Simulation summary

GeScBiSe2Te2 (Pmm2, orthorhombic); GGA-PBE (remark: doubtful); density of states within about 0.4 eV of the Fermi energy 0.129 states/eV per atom
Zr2Ir (I4/mcm), Hf substituting for Zr, 1 in 16; GGA-PBE; density of states within about 0.4 eV of the Fermi energy 1.095 states/eV per atom
rock-salt TaC, B replacing C (B_C), site fraction 1/16; GGA-PBE; density of states within about 0.4 eV of the Fermi energy 0.324 states/eV per atom
InGaTeSe (P2/m, monoclinic); TPSS; density of states within about 0.4 eV of the Fermi energy 0.383 states/eV per atom
Zr2Ti3N5 (C2/m, monoclinic), neutral vacant N site (Va_N) (next to 2 Ti and 4 Zr), 30-atom simulation cell; r²SCAN; density of states within about 0.4 eV of the Fermi energy 0.418 states/eV per atom
Si2CGe (Pm, monoclinic), neutral vacant Ge site (Va_Ge) (site 1 of 2), 32-atom simulation cell; GGA-PBE; density of states within about 0.4 eV of the Fermi energy 0.182 states/eV per atom
TiTaSi4 (Pmma, orthorhombic); DFT-LDA; density of states within about 0.4 eV of the Fermi energy 0.365 states/eV per atom
WCr3O8 (Cmmm, orthorhombic), neutral Li interstitial (Li_i), 24-atom simulation cell; GGA-PBEsol; density of states within about 0.4 eV of the Fermi energy 0.297 states/eV per atom; degree of spin polarisation around EF 52.86 %; total magnetic moment per cell 16.3 μB; highest spin moment of any atom 2.556 μB
Ta2TiC3 (I4/mmm, tetragonal), neutral vacant Ti site (Va_Ti), 30-atom simulation cell; GGA-PBEsol; density of states within about 0.4 eV of the Fermi energy 0.261 states/eV per atom
TiRuNiAl (P4mm, tetragonal), Sc replacing Ti (Sc_Ti), dopant: Sc, 12.5%; GGA-PBEsol; density of states within about 0.4 eV of the Fermi energy 0.418 states/eV per atom
Rh3Bi2S2 (C2/m, monoclinic); GGA-PBE; density of states within about 0.4 eV of the Fermi energy 0.503 states/eV per atom
Si2GeSn (P3m1, trigonal), neutral Ge antisite on the Si site (Ge_Si) (next to 1 Ge and 3 Si), 36-atom simulation cell; GGA-PBE; density of states within about 0.4 eV of the Fermi energy 0.128 states/eV per atom
HfZrMo4 (F-43m, cubic), W replacing Mo (W_Mo), dopant: W, 25%; WC; density of states within about 0.4 eV of the Fermi energy 0.563 states/eV per atom
Zr8CN7 (P-1, triclinic), O replacing N (O_N) (site 2 of 4), site fraction 1/14; GGA-PBE; density of states within about 0.4 eV of the Fermi energy 0.312 states/eV per atom
A15 Nb3Ga (Pm-3n); RPBE; density of states within about 0.4 eV of the Fermi energy 1.243 states/eV per atom
Cd3In (Pm-3m, cubic); r²SCAN+D3(BJ)-ATM; density of states within about 0.4 eV of the Fermi energy 0.316 states/eV per atom
PtCuAl3 (P3m1, trigonal), neutral Al antisite on the Pt site (Al_Pt), 30-atom simulation cell; GGA-PBE; density of states within about 0.4 eV of the Fermi energy 0.270 states/eV per atom
Sn2CdSeTe2 (P3m1, trigonal); GGA-PBEsol; density of states within about 0.4 eV of the Fermi energy 0.204 states/eV per atom
Ru (Fm-3m, cubic), Al at a substitutional site (Al_Ru), site fraction 1/27; GGA-PBEsol; density of states within about 0.4 eV of the Fermi energy 1.071 states/eV per atom
CoPt2NiSi4 (Pm, monoclinic), Fe replacing Ni (Fe_Ni), site fraction 1/4; r²SCAN; density of states within about 0.4 eV of the Fermi energy 0.240 states/eV per atom
Co3NiFe8 (Pm-3m), In substituting for Fe, 1 in 16; r²SCAN; density of states within about 0.4 eV of the Fermi energy 0.561 states/eV per atom; degree of spin polarisation around EF -50.97 %; total magnetic moment per cell 53.66 μB; highest spin moment of any atom 3.016 μB
zeta-Nb4C3; r²SCAN; density of states within about 0.4 eV of the Fermi energy 0.331 states/eV per atom
delta-MoN (P63mc), O substituting for N (site 2 of 2), 12.5% O; r²SCAN; density of states within about 0.4 eV of the Fermi energy 0.333 states/eV per atom
TiTaSi2 (Immm, orthorhombic), neutral vacant Ta site (Va_Ta), (010) biaxial strain ε = +1% (indexed on the ordered crystal's axes), 32 atoms per cell; GGA-PBEsol; density of states within about 0.4 eV of the Fermi energy 0.561 states/eV per atom
PdTa2S3TeSe2, sheet; GGA-PBE; density of states within about 0.4 eV of the Fermi energy 0.226 states/eV per atom; alloy formation energy referenced to the corresponding PdTa2S3Se3 and PdTa2S3Te3 sheets 6.731 meV per atom
GeSb2Se2Te2 (R-3m, rhombohedral), neutral Se antisite on the Te site (Se_Te), 28-atom simulation cell; AM05 (remark: doubtful: the cells may differ in a second way, such as a distortion that only some of them made, so their differences needn't come from the stated change); density of states within about 0.4 eV of the Fermi energy 0.290 states/eV per atom
TaMo3N4 (P-3m1, trigonal); GGA-PBE; density of states within about 0.4 eV of the Fermi energy 0.391 states/eV per atom
Sn5Ge (P1, triclinic), In replacing Sn (In_Sn) (site 8 of 10), site fraction 1/20; GGA-PBE; density of states within about 0.4 eV of the Fermi energy 0.169 states/eV per atom
ScVSi2S2 (P4mm, tetragonal), Cr replacing vanadium (Cr_V), site fraction 1/4; GGA-PBEsol; density of states within about 0.4 eV of the Fermi energy 0.417 states/eV per atom; degree of spin polarisation around EF 35.03 %; total magnetic moment per cell 3.748 μB; highest spin moment of any atom 2.327 μB
Ti3HfCN3 (P4/mmm, tetragonal), neutral Ti antisite on the Hf site (Ti_Hf), 32-atom simulation cell; GGA-PBE; density of states within about 0.4 eV of the Fermi energy 0.390 states/eV per atom
K (Fm-3m); DFT-LDA; density of states within about 0.4 eV of the Fermi energy 0.686 states/eV per atom; directionally averaged bare plasma frequency 4.810 eV; product of resistivity and electron mean free path, averaged over directions 18.78 10⁻¹⁶ Ω m² [expt.: K (bcc, Im-3m): plasma energy 3.72 eV (optical)]
Ba2CaOsO6 (Fm-3m, cubic); DFT-LDA (remark: doubtful); density of states within about 0.4 eV of the Fermi energy 0.537 states/eV per atom